DFT results

Task: estimate the rev-vdW-DF2 result for the (100) facet of Zn₂CdS₃ (space group Imm2) (7.7-Å-thick slab) (remark: doubtful: it includes the strain energy of another functional's geometry).
Answer: surface energy 0.54 J/m2

Task: estimate the HSE06 hybrid DFT result for the (10-11) surface of La2Pd6Sn (space group P-3m1) (11.6 Å film) (remark: doubtful: it includes the strain energy of another functional's geometry).
Answer: surface energy 1.09 J/m2

Task: estimate the GGA-PBEsol result for the (10-10) surface of BaCu2Si (space group P63/mmc) (10.7 Å film).
Answer: surface energy 1.18 J/m2

Q: What does HSE06 hybrid DFT give for the (101̄0) facet of TiPo (space group P6₃/mmc) (9.7-Å-thick slab) (remark: doubtful: it includes the strain energy of another functional's geometry)?
A: The surface energy is 0.37 J/m2.

Task: estimate the PET-OMat-S (machine-learned potential) result for the (001) facet of GaCuV₂ (space group P2₁/m) (8.3-Å-thick slab).
Answer: surface energy 0.96 J/m2

Task: estimate the HSE06 hybrid DFT result for the (101̄0) facet of RuTa₂N₃ (space group P6̄2m) (4.4-Å-thick slab) (remark: doubtful: it includes the strain energy of another functional's geometry).
Answer: surface energy 3.47 J/m2

Task: estimate the HSE06 hybrid DFT result for the (110) facet of Pt₄W (space group I4/m) (8.8-Å-thick slab) (remark: doubtful: it includes the strain energy of another functional's geometry).
Answer: surface energy 2.40 J/m2

Q: What does SevenNet-0 (machine-learned potential) give for the (110) facet of Ir₈Ru (space group I4/mmm) (5.7-Å-thick slab)?
A: The surface energy is 3.00 J/m2.

Q: What does PET-OMat-S (machine-learned potential) give for the (100) surface of ZrTaCoSi2 (space group I-4m2) (7.5 Å film)?
A: The surface energy is 1.87 J/m2.

Task: estimate the PET-OMat-S (machine-learned potential) result for the (101) surface of Sc3PdNi2 (space group P4/mmm) (12.0 Å film).
Answer: surface energy 1.52 J/m2

Task: estimate the HSE03 result for the (110) surface of TiTaNbRu3 (space group P4mm) (4.3 Å film) (remark: doubtful: it includes the strain energy of another functional's geometry).
Answer: surface energy 2.45 J/m2

Task: estimate the DFT-LDA result for the (010) facet of LiNaTe (space group Pnma) (4.6-Å-thick slab).
Answer: surface energy 0.46 J/m2

Q: What does rev-vdW-DF2+SOC give for the (110) surface of MnFeAl2 (space group Fm-3m) (4.1 Å film) (remark: doubtful: it includes the strain energy of another functional's geometry)?
A: The surface energy is 1.89 J/m2.

Q: What does MEAM (force field) give for the (101) facet of Cu₅Ag₂ (space group I4/mmm) (8.2-Å-thick slab)?
A: The surface energy is 1.20 J/m2.

Task: estimate the PBEsol+D3 result for the (110) surface of Be2SeTe (space group I-42d) (9.5 Å film) (remark: doubtful: it includes the strain energy of another functional's geometry).
Answer: surface energy 0.74 J/m2

Q: What does HSE06 hybrid DFT give for the (110) surface of Co2PtCu2 (space group Immm) (8.4 Å film) (remark: doubtful: it includes the strain energy of another functional's geometry)?
A: The surface energy is 1.19 J/m2.

Q: What does r²SCAN+D3(BJ) give for the (110) facet of lutetium pyrogermanate (Lu₂Ge₂O₇) (space group C2/m) (10.7-Å-thick slab)?
A: The surface energy is 1.20 J/m2.

Task: estimate the PET-MAD-S 1.6 (machine-learned potential) result for the (110) facet of BiAg₂SbSe₄ (space group Imma) (14.3-Å-thick slab).
Answer: surface energy 0.26 J/m2

Q: What does HISS give for the (110) facet of BaGeP₂ (space group I4̄2d) (5.1-Å-thick slab) (remark: doubtful: it includes the strain energy of another functional's geometry)?
A: The surface energy is 0.48 J/m2.

Q: What does SevenNet-l3i5+D3(BJ) (machine-learned potential) give for the (110) facet of aluminum monoxycarbide (Al₂CO) (space group I4̄2d) (7.8-Å-thick slab)?
A: The surface energy is 2.15 J/m2.

Task: estimate the DFT-LDA result for the (101̄0) facet of AlAuNiZr (space group P3̄m1) (14.7-Å-thick slab) (remark: doubtful: it includes the strain energy of another functional's geometry).
Answer: surface energy 2.54 J/m2

Q: What does DFT-LDA give for the (101̄0) facet of In₃Sb₂ (space group P3̄m1) (4.2-Å-thick slab) (remark: doubtful: it includes the strain energy of another functional's geometry)?
A: The surface energy is 0.68 J/m2.

Q: What does r2SCAN meta-GGA give for the (110) facet of GaRhRuZr (space group F4̄3m) (4.4-Å-thick slab)?
A: The surface energy is 1.95 J/m2.

Q: What does GGA-PBEsol give for the (110) surface of Ni2AuCu (space group P4mm) (7.7 Å film)?
A: The surface energy is 1.87 J/m2.